Nb2N [P-31m, #162], interstitial Cl diffusion, in its stable configuration Cl displaces N and occupies its site, in the direction of fastest diffusion, which lies in the (001) plane by r2SCAN+rVV10 + harmonic transition-state theory on rescaled r2SCAN geometries and vibrations (remark: not checked against measurements; the lowest interstitial has a host atom off its site, which may take a high barrier to reach; in the undisturbed crystal it would dissolve less, bind to vacancies more strongly and perhaps move faster; the small cell strains the saddle, raising its energy; most of the impurity would be trapped at vacancies, so a measured diffusivity would be lower; reaching this path from the most stable site may cost more) → common logarithm of the diffusion constant in m² s⁻¹ at 100 °C -20.3, common logarithm of the diffusion constant in m² s⁻¹ at 400 °C -14.5, common logarithm of the diffusion constant in m² s⁻¹ at 800 °C -11.9, diffusion Ea (local Arrhenius slope, 400 °C) 0.96 eV, common logarithm of the diffusion frequency factor D₀ in m²/s at 400 °C -7.3
bare (110)-oriented GaAs substrate, etch step (*As)2(*AsH)GaCl → the surface without it + GaCl(g) (GaCl leaving; once the site has reacted with 1 HCl), in-plane cell area of 1.35 nm² by r2SCAN+rVV10 (remark: not checked against measurements; a spin crossing wasn't calculated; it's only for a move to another site; the saddle may be that of another motion) → overall activation energy (maximum energy rise from any state to any later state, desorption included) 2.89 eV
wurtzite ZnO alloyed with Cd at 8.33% of the cation sites, (0001) film, εxx = εyy = 0%, single SQS cell (Zn44Cd4O48) by DFT (r2SCAN) (remark: the same calculation in r2SCAN+rVV10 missed its lab check) → high-frequency dielectric constant perpendicular to the c axis 4.52, high-frequency relative permittivity ε∞ along c 4.58
amorphous oxide with a metal composition of In:Ga:Zn = 2:1:2, O atom (bonded to 2 In, 1 Ga and 1 Zn; 2.34 Å from the defect) at interstitial H (charge +1; as a hydroxyl; nearest metals Zn at 2.3 Å, Ga at 2.5 Å, Zn at 2.5 Å, In at 2.7 Å and Ga at 2.9 Å) by LAK on r2SCAN geometries (remark: such values missed their lab check; a learned potential made the glass) → ¹⁷O quadrupolar coupling constant C_Q 2.06 MHz
surface-bound CH3N(CH2)CH2CH2N(CH3)CH3 on aluminum-terminated Ni2Al3(10-11) by RPBE//rev-vdW-DF2 (remark: the same calculation in rev-vdW-DF2 missed its lab check) → formation energy relative to CH4(g), NH3(g) and H2(g) 6.89 eV
amorphous In-Ga-Zn oxide (In:Ga:Zn = 1:3:2), In atom (bonded to 5 O at 2.08 to 2.22 Å), defect-free, quenched sample 6 by r2SCAN with semicore states (remark: such values missed their lab check, which had only other elements; a learned potential made the glass) → nuclear quadrupole interaction constant C_Q(¹¹⁵In) -221 MHz
O vacancy–F complex in the interface region of Al2O3 on the As-terminated (001) surface of In0.5Ga0.5As, interface 1 (upper In0.5Ga0.5As(001), As-terminated, against Al2O3) + 1.8 Å into a-Al2O3 by hybrid DFT (HSE06) (remark: one site in one model) → integrated spin density in charge state +1 0.00 μ_B, shortest bond distance from the F atom, to a neighbouring Al, charge state +1 1.796 angstrom, Q(F) from IAO analysis, charge state +1 -0.51 e
reaction MoCp2Cl2* + O* → Mo(cyclo[CCHCHCHCH])CpCl2* + OH* on Mo(110) precovered with 9.1 O per nm², A = 1.75 nm² by harmonic transition-state theory on RPBE//rev-vdW-DF2 (remark: the barrier may be far too high, as the path may not begin at the reactant's lowest pose; may be too fast, as any rise to the separated fragments isn't counted) → log10 k_fwd (s⁻¹ per site, unit coverages) at 200 °C -4.8, log10 k_fwd (s⁻¹ per site, unit coverages) at 300 °C -1.7, log10 k_fwd (s⁻¹ per site, unit coverages) at 400 °C 0.6
alpha-Al2O3 [R-3c, #167], Fe interstitial, q = +3, S = 1/2, no electron-phonon scattering, defect density 1e20 cm⁻³, orientational average by r2SCAN + T-matrix and Boltzmann transport (remark: this method missed its lab check on dopants that give free carriers; the defect's scattering is probably a little low; leaves out scattering by the defect's spin or reorientation) → lattice thermal conductivity reduction at 300 K 28 %, 1/κ_defective − 1/κ_pristine at 300 K 9.8 m K/kW
bare Ag(111), ordered monolayer of the thiol C11H22S (R-SH → RS* + ½ H2, R = undec-10-enyl), 3.97 molecules per nm², 2 per cell by optB88-vdW on rev-vdW-DF2 geometries (remark: not checked against measurements; noisy by about 0.05 eV) → substrate workfunction (WF) before SAM deposition 4.81 eV
S-for-O substituted monoclinic HfO2(-111) at 5.3 atoms/nm², from an initially bare slab, recoil ejection of HfS3 from the surface, HfS3 (bridging ligands included) given a 17.5 eV kick normal to and out of the surface, 3 Hf-O and 5 S-Hf bonds to the surface, Hf lying 1.44 Å below the top atom, 1.31 nm² lateral cell, 0 K, one MD run, desorbing fragment = kicked atoms with retained ligands, minus any fragments that broke loose by r2SCAN molecular dynamics → maximum restoring force on the departing fragment 8.76 eV/Å, Δz at F_max for the departing fragment 0.69 angstrom
amorphous oxide of In and Ga in the atomic ratio 1:2, Ga atom (neighbours O at 1.81, 1.84, 1.86 and 1.90 Å; nearest metal Ga at 2.70 Å; 3.43 Å from the defect) at an O vacancy (charge +2; the missing O was bonded to 1 In and 2 Ga; nearest metals Ga at 2.1 Å, In at 2.1 Å, Ga at 2.2 Å, Ga at 2.6 Å and Ga at 3.4 Å) by r2SCAN ΔSCF (remark: not checked against measurements; a learned potential made the glass; without the cell's charged background, about 0.2 eV higher per unit of positive charge) → Ga 2p core-level binding energy shift relative to the Ga average in the defect-free film 0.41 eV
RP Ba4Zr3O10, stress-free I4/mmm structure, axes of the undistorted Ruddlesden-Popper cell, a ≤ b by r2SCAN+rVV10 (remark: this method missed its lab check) → relative contribution of the soft mode to the lattice dielectric constant along a 0.57, relative contribution of the soft mode to the lattice dielectric constant along b 0.57
h-BN-like bulk AlN (layers kept flat) with 12.5% of the cations replaced by Ca and 4.17% of the N atoms removed for charge compensation, fully relaxed Al42Ca6N46 supercell, one special quasi-random structure by DFT (LDA) (remark: not checked against measurements) → ΔE vs. wurtzite (B4) 143.5 meV per formula unit
ZrSi2 [Cmcm, #63], Sb substitutional on Si, lowest-energy inequivalent site, rich limits bounded by the elemental phases or spontaneous vacancy formation, competing compounds not considered by DFT (r2SCAN) (remark: not checked against measurements) → dissolution energy of Sb from bulk Sb (Zr-rich) 0.02 eV, dissolution energy of Sb from bulk Sb (Si-rich) 0.81 eV
ceria (CeO2) [Fm-3m], interstitial Au by G0W0 from r2SCAN + r2SCAN relaxation energies (remark: a lower state may be missing; spin-orbit coupling matters here, and is left out; less sure for a partly filled d or f shell; r2SCAN misplaces the host's 4f levels; the host's gap may be too narrow; not converged with the cell's size; not checked against measurements) → transition level ε(3+/+) measured from the VBM 1.48 eV
Ti(N(CH3)2)2Cl2 adsorbed on Al-terminated Al3Ti(110) precovered with 17.1 Al per nm², A = 1.4 nm² by optB88-vdW//rev-vdW-DF2 (remark: the same calculation in rev-vdW-DF2 missed its lab check on clean surfaces) → adsorption energy E_ads (negative = bound) -0.97 eV, adsorption energy difference from the bare surface (positive if weaker) 1.27 eV
single O vacancy near where noncrystalline Al2O3 meets the (11-20) face of ZnO, 3.8 Å into the ZnO from interface 1, total charge 0, reaction: the O vacancy + H2 → 2 H on its cations by hybrid DFT (HSE06) (remark: one path at one site in one model; not checked against measurements) → EIS relative to neutral site + H2(g) 1.86 eV, TS energy referenced to the separated reactants, neutral site and gas-phase H2 2.21 eV, energy of the final state with respect to the neutral site plus free H2 0.52 eV
W [Im-3m, #229], Ag solute atom at the (110) surface, unreconstructed vicinal (5 4 -1) surface, steps along [1-11], terrace width 11.6 Å, one Ag atom per 8.2 Å of step length by RPBE on rescaled PBEsol geometries (remark: the same calculation in r2SCAN+rVV10 missed its lab check; a single point with large forces left, so relaxing it would change the energy) → terrace-to-step segregation energy (lowest-energy site on each, positive for enrichment at steps) 0.26 eV, step energy change Δβ per unit length (Ag moved from terrace to step) -32 meV/Å, log₁₀(θ_step/θ_terrace) for the most favorable step and terrace sites in the dilute Boltzmann limit at 25 °C 4.5, log₁₀(θ_step/θ_terrace) for the most favorable step and terrace sites in the dilute Boltzmann limit at 200 °C 2.8, log₁₀(θ_step/θ_terrace) for the most favorable step and terrace sites in the dilute Boltzmann limit at 400 °C 2.0
InAs (110) surface, no adsorbates, etch step CF3I(g) → CF3 (on 1 In) + I (on 1 As) (CF3I breaking its C-I bond), cell area 1.57 nm² by r2SCAN+rVV10 → iodine-carbon distance in the transition-state geometry, for the bond that breaks 2.81 angstrom, lower bound on the imaginary frequency of the transition state 145 cm⁻¹
amorphous oxide of Ga and Zn in the atomic ratio 2:1, O atom (bonded to 2 Ga and 1 Zn; 2.74 Å from the defect) at an O vacancy (charge 0; the missing O was bonded to 2 Ga and 1 Zn; nearest metals Ga at 1.5 Å, Ga at 1.6 Å, Zn at 1.6 Å, Zn at 3.7 Å and Ga at 3.8 Å) by LAK on r2SCAN geometries (remark: such values missed their lab check; a learned potential made the glass) → ¹⁷O quadrupolar coupling constant C_Q 3.73 MHz
NbP [I41md], NbAs-type structure, in tension along [001], other stresses relaxed by DFT (r2SCAN) → transverse strain ε⊥ orthogonal to [100] and the load under an applied tensile strain of 30% -5.8 %, transverse strain ε⊥ orthogonal to [100] and the load under an applied tensile strain of 32.5% -6.1 %, transverse strain ε⊥ orthogonal to [100] and the load under an applied tensile strain of 35% -6.4 %, transverse strain ε⊥ orthogonal to [100] and the load under an applied tensile strain of 37.5% -6.8 %
CH2CHCCH/Rh(100) adsorption system by detailed balance with unit sticking on optB88-vdW//rev-vdW-DF2 (remark: the same calculation in rev-vdW-DF2 missed its lab check on binding energies) → log10 of the desorption rate constant in s⁻¹ at 200 °C -22.6, log10 of the desorption rate constant in s⁻¹ at 300 °C -15.3, log10 of the desorption rate constant in s⁻¹ at 400 °C -10.2
thermal ALD of TiSi2 on Si/Ti-terminated C54-TiSi2(131) (axes a < b < c) from TiBr4, then Si2H6, doses: 10 Pa for 2 s then 100 Pa for 10 s, with 5 s purges by a mean-field microkinetic model on RPBE//rev-vdW-DF2 (worse than guessing on published processes) (remark: this model missed its lab check; some by-products' volatility is assumed; saturation is unsure, as dense layers rebuild the surface) → bottom of the ALD process temperature window, scan of 50–400 °C 300 °C
diamond cubic Si, pair made of the Li interstitial and substitutional Au, charge +1, spin 3/2, about C3v symmetry, nucleus: Si with 4 Si at 2.36 Å, 5.96 Å from the atom with the most spin, mean of 6 alike by PBEsol on HSE06 geometries (remark: the ground state is unsure; the isotropic part lacks core polarization) → isotropic hyperfine constant a(²⁹Si) -5.84 MHz, A_dip(²⁹Si) (A∥ = A_iso + 2A_dip) -1.44 MHz
hydroxylated bixbyite In2O3(111) with 3.4 bridging OH per nm², etch step *In + *OH + HF(g) + HF(g) → *In-F + HF(g) + H2O(g) (HF turning OH into H2O, with a second HF as the proton's relay), in-plane cell area of 1.78 nm² by r2SCAN+rVV10 → zero-point vibrational energy (ZPVE) correction to the coadsorption energy of the two unreacted molecules 0.15 eV, ZPE correction to the reaction energy (separated reactants → separated products) 0.02 eV
single Ag atom adsorbed on Ir(110) by transition-state theory on r2SCAN+rVV10 with PBEsol's prefactor (remark: this method missed its lab check on barriers; the program warned about an electronic state; the slab's magnetism may be an artefact; the prefactor is assumed, and may be tenfold off) → exchange frequency per pathway with a surface atom at 25 °C 3.6e-11 s⁻¹, exchange frequency per pathway with a surface atom at 100 °C 1.4e-06 s⁻¹, exchange frequency per pathway with a surface atom at 250 °C 0.22 s⁻¹, exchange frequency per pathway with a surface atom at 400 °C 170 s⁻¹
a-SiO2 with 4.1 OH/nm², reaction O-H* + O-GeH3* → (O)2GeH2* + H2 (later ligand exchange; following O-H* + Ge2H6 → O-GeH3* + GeH4; the grafted Ge is bonded to one O of the surface; GeH3 = germyl), surface supercell of 1.45 nm² by r2SCAN+rVV10 (remark: not checked against measurements; may be largely strain; one patch of a glass that a learned potential made) → reaction energy including product desorption 0.52 eV, surface reaction energy excluding product desorption 0.45 eV, energy needed to release the adsorbed product into the gas phase 0.07 eV
MgO with a hydroxylated (111) face carrying bridging OH at an areal density of 13.1 nm⁻², O atom (in C5H5MgO3; bonded to C and O; one of 2 alike) of the adsorbed product of the step O-Mg(C5H5)* + O3 → O-Mg(C5H5O3)* (earlier: MgCp2 binds at O-H and loses Cp as CpH), surface coverage 1.09 nm⁻² by HSE06 ΔSCF on r2SCAN+rVV10 geometries (remark: not checked against measurements; the product may have lower forms; less sure, as electrons probably drifted into a level that the hole pulls down) → O 1s binding energy shift relative to O bonded to O in gas-phase O3 -5.43 eV
2H-MoSe2 (P63/mmc) with Cl on 6.25% of the Se sites (2.0×10²¹ cm⁻³), bulk layered crystal, periodic array of neutral dopants, at the undoped r2SCAN+rVV10 lattice, site symmetry 3m, no spin-orbit coupling by HSE06 on r2SCAN+rVV10 geometries (remark: not checked against measurements; another form is close in energy, and other methods may prefer it; its carriers are neither clearly free nor bound; the conduction band edge is ill-defined) → doping-induced shift of the lowest sublevel of the split conduction band edge (majority spin) -0.864 eV, fraction of the majority-spin conduction-band-edge spectral weight in the lowest of its split levels 12 %, doping-induced shift of the second-lowest majority-spin CBM sublevel -0.209 eV, spectral weight of level 2 (second-lowest in energy) of the split conduction band edge, majority spin 37 %, energy shift with doping of the third-lowest level split from the conduction band edge (majority spin) -0.084 eV, majority-spin spectral weight of the third-lowest level of the split bottom of the conduction band 23 %
amorphous oxide with a metal composition of In:Ga:Zn = 1:3:6, O atom (bonded to 2 Ga and 1 Zn; to 2 Ga and 2 Zn without the defect; 1.92 Å from the defect) at an O vacancy (charge +2; the missing O was bonded to 1 Ga and 3 Zn; nearest metals Ga at 2.0 Å, Zn at 2.1 Å, Zn at 2.7 Å, Zn at 2.8 Å and Ga at 3.4 Å) by LAK on r2SCAN geometries (remark: such values missed their lab check; a learned potential made the glass) → ¹⁷O quadrupolar coupling constant C_Q 5.52 MHz
glassy ZrSiO4, reaction Si-O + H2 → Si-H + H-O of one molecule with one Si-O bond, attack on the Si of one SiO4 unit, at a 1.67 Å bond selected for a low-lying product, leaving O shared by 1 Si and 2 Zr at 98° and 105° to that bond by PBE0-D3(BJ) on r2SCAN+rVV10 geometries (remark: a learned potential made the glass) → calculated band gap Eg at Γ of the pristine host (no molecule present) 6.26 eV, calculated Eg (supercell, Γ, pre-reaction complex) 6.28 eV, calculated E_LUMO − E_HOMO at Γ for the TS cell 6.15 eV, calculated zone-centre energy gap of the cell at the product geometry 6.06 eV